Compound, Symmetry, System, Theory, Remark, Result
CH3CHC(a) → CH2CHC(a) + H(a) on CoSi(100)-Co/Si, -, -, rev-vdW-DF2, this method missed its lab check, activation barrier from the adsorbed reactant 0.57 eV
unsupported 8-cation-layer Hf0.5Zr0.5O2 (112) slab cleaved from the tetragonal P42/nmc phase, -, "indexed on a 3.6 × 3.6 × 5.2 Å cell, Hf and Zr in alternate planes, with 3 × (O added as a peroxide) on each face per 37 Å² cell", r2SCAN+rVV10, "not checked against measurements; it may have no barrier to the lower form; rough, as the bare film leaves this phase; only metastable", "energy change from the bare film (per O added as a peroxide, taking up O2, negative if favorable) 0.386 eV"
amorphous InGaZnO4, -, "In atom (neighbours O at 2.10, 2.11, 2.12, 2.19 and 2.43 Å; nearest metal Ga at 3.33 Å; 2.53 Å from the defect) at an O vacancy (charge +1; the missing O was bonded to 3 In and 1 Ga; nearest metals In at 2.1 Å, In at 2.3 Å, Ga at 2.3 Å, In at 2.5 Å and Ga at 3.4 Å)", r2SCAN, a learned potential made the glass; it may ionize in a larger cell; this form is never the stable one in HSE06, net s spin on the atom (in its PAW sphere) 0.023 electrons; net p spin on the atom (in its PAW sphere) 0.001 electrons; net d spin on the atom (in its PAW sphere) 0.000 electrons
gas-phase reaction Fe(guan)2 → Fe(guan) + guan, -, "guan: N,N'-diisopropyl-2-dimethylamidoguanidinato", PBE0-D3(BJ), -, shortest Fe-N distance to the leaving ligand in the reactant 2.039 Å; longest Fe-N distance to the leaving ligand in the reactant 2.048 Å; total Wiberg-Mayer bond order to the leaving ligand 0.68; Bader charge on the leaving ligand in the reactant -0.64 e; electronic dissociation energy to unrelaxed fragments 479 kJ/mol
orthorhombic titanium disilicide, No. 70, "C54 structure, axes b < a < c, in biaxial tension in (010), equal strains in the plane, free along its normal", r2SCAN, -, strain energy (at 0.8% biaxial strain) 2.1 meV/atom; strain energy (at 2% biaxial strain) 12.7 meV/atom; strain energy (at 4% biaxial strain) 47.7 meV/atom; strain energy (at 6% biaxial strain) 100.3 meV/atom; strain energy (at 8% biaxial strain) 165.5 meV/atom
ZnO, P63mc, "interstitial He at the I1 stacking fault on (0001), charge 0", HSE06 on r2SCAN geometries, not checked against measurements, "segregation energy (on the lowest site in the fault, negative if bound) 0.281 eV; segregation energy (on the lowest site near the fault, negative if bound) -0.001 eV"
gas-phase dissociative ionization e⁻ + n-C5H12 → nPr⁺ (rearranged) + C2H5 + 2 e⁻, -, parent molecule: pentane, r2SCAN-D4//ωB97X-D3(BJ), -, thermochemical threshold energy at 0 K 10.55 eV
ZrN, Fm-3m, Ni on N's site, optB86b-vdW on r2SCAN geometries, not checked against measurements, solution energy (against bulk Ni and N2) 4.83 eV
interstitial C near the interface of SiO2 on 4H-SiC(11-20), -, "0.9 Å into the amorphous SiO2 from interface 1, bonded to 1 C + 1 O at charge +2, bonded to 1 O at charge -2", HSE06, one site in one model; one charge is only metastable; includes a wider rearrangement of the stack; the defect moves or rebonds away from this site; not converged with the cell's size; its depth differs with its charge; this method missed its lab check; includes rebonding, mass-weighted displacement ΔQ between the charge states (0/-1) 7.3 amu^½ Å
gas-phase dissociative ionization e⁻ + BMeF2 → BMeF⁺ + F + 2 e⁻, -, -, r2SCAN-D4//ωB97X-D3(BJ), not checked against measurements, thermochemical threshold energy at 0 K 14.27 eV
zinc-blende Si0.5Ge0.5, No. 216, "Cu_Si, an ordered alloy, charge 0, spin 1/2, about Cs symmetry, nucleus: Ge with 1 Cu at 2.39 Å and 3 Si at 2.39 to 2.40 Å, with the most spin", HSE06, "not the lowest state that a search found; not HSE06's ground state; probably depends on the cell's size; a mean over unlike nuclei or directions; sensitive to the k-mesh; rough, as it's sensitive to the k-mesh; the isotropic part lacks core polarization", principal ⁷³Ge hyperfine value (smallest in size) -49.5 MHz; principal ⁷³Ge hyperfine value (middle in size) -49.9 MHz; principal ⁷³Ge hyperfine value (largest in size) -88.0 MHz
"HfO2:Ti (Pca2₁, Ti on 6.25% of cation sites)", -, "(111) film at 0% biaxial strain, one quasi-random Hf30Ti2O64 cell, single domain, axis 1 the long one and 3 along the polarization as counted from fluorite", r2SCAN+rVV10, not checked against measurements, piezoelectric constant e33 -1.59 C/m²; piezoelectric constant e31 -2.17 C/m²; piezoelectric constant e32 -1.76 C/m²; piezoelectric constant e15 -0.38 C/m²; piezoelectric constant e24 0.65 C/m²
clean Pt(111), -, "reaction SiMe3(NMe2) → SiMe3* + NMe2* (dissociative adsorption), 1.07 nm² cell", r2SCAN+rVV10, not checked against measurements; its electronic state is in doubt, "adsorption energy before reaction (negative if bound) -1.55 eV; reaction energy (from the separated reactants to the product) -1.37 eV; reaction energy (from the separated reactants to the product, at the best site found) -1.86 eV"
gas-phase dissociative ionization e⁻ + ZrEtCl3 → ZrEtCl2⁺ + Cl + 2 e⁻, -, -, CCSD(T)//ωB97X-D3(BJ), not checked against measurements, thermochemical threshold energy at 0 K 11.89 eV
interstitial O at the asymmetric 48.9° Σ51 (1 -4 0)/(-10 -2 7) grain boundary in bcc Mo, -, "site ranked 115 of 121 from the most stable by a learned potential, 0.81 solute atoms per nm²", RPBE, not checked against measurements, segregation energy from its most stable site in bulk Mo (negative if bound) -0.45 eV
α-cristobalite SiO2(101) with a single-silanol density of 4.9 nm⁻², -, "band of the Si-O stretch of OH bonded to Si (mixed with the bend of OH bonded to Si; motion of the slab's own bonds; the lower in wavenumber of 2 such; 7 modes per cell), 1.6 nm² cell", r2SCAN+rVV10, -, mean length of the stretching bonds 1.630 Å; Cartesian force constant between the bond's two atoms (along the bond) 26.2 eV/Å²; share of the named motion in the band 63 %